compound	space group	case	theory	result
ordered Hf₀.₇₅Ti₀.₂₅Te₂	-	As_Te center (next to 3 Hf) in a sheet, 1 in 24	DFT (PBEsol)	workfunction 4.87 eV
HfVF6	Fm-3m	-	PBEsol+DMFT	maximum dynamically screened moment of a d shell in the paramagnetic state 2.955 Bohr magnetons; maximum short-time (τ = 0) d-shell moment 2.983 Bohr magnetons
Hf2S3Te	-	sheet	HSE06 hybrid DFT	calculated largest energy gap near the Fermi level 0.629 eV; calculated ε(lowest unoccupied) − ε(highest occupied) 0.629 eV
Cu2CdGeSSe3	Cm	(010) surface, 4.0 Å film	r2SCAN meta-GGA	E_vac − E_CBM 3.97 eV